Calculated properties

## Mg3Zr4Al in P4/mmm
DFT (PBEsol) results
formation energy per atom: 0.0 eV per atom